Calculated properties

Formula & Space group & Method & Remark & Result \\
\hline
Pd6TiTl & P4/mmm, #123 & r²SCAN & - & total DOS at the Fermi energy calculated with SOC 0.31 per eV per atom \\
As2Cu2Se5 & C2/m, #12 & r²SCAN+rVV10 & metallic, and in good metals electrons carry most of the heat & ratio of bulk to shear moduli (K/G) 2.01; P-wave velocity VP 3.16 km/s; transverse sound velocity 1.73 km/s; average sound speed v_avg 1.92 km/s; Debye characteristic temperature 201 K; theoretical minimum κL 0.45 W/(m·K) \\
Br8PuSn2Tl & P-1, #2 & r²SCAN+U & - & unsigned on-site spin magnetic moment (Pu, w/ SOC) 4.65 μB; net spin moment with SOC 4.86 μB per formula unit \\
Ga2Ir2Li2TaTi & P-4m2, #115 & r²SCAN & - & intraband plasma frequency 3.05 eV; √⟨v_F²⟩ 2.41 ×10⁵ m/s; bulk resistivity × electron mean free path 13.8 ×10⁻¹⁶ Ω m²; smallest principal plasma frequency 3.00 eV; maximum plasma energy ħω_p 3.07 eV; ρλ product along the best axis 13.7 ×10⁻¹⁶ Ω m² \\
BiMg2Pd & Pmma, #51 & r²SCAN & - & cell volume per atom 22 A^3/atom \\
FeRh9Ti2 & P4/mmm, #123 & r²SCAN & - & bulk modulus B0 250 GPa \\
TaNb2Se4S2 & Cm & r²SCAN+rVV10 & - & shear modulus of elasticity 27.3 GPa; tensile modulus 69.0 GPa; Poisson coefficient 0.26; calculated density 6.40 g/cm³; bulk modulus (K) 37.4 GPa; universal anisotropic index 5.9 \\
Ga4NaNdSe8 & Fddd, #70 & r²SCAN+rVV10 & - & me* along b 0.46 mₑ; me* along a 0.52 mₑ; electron effective mass along [001] 1.2 mₑ \\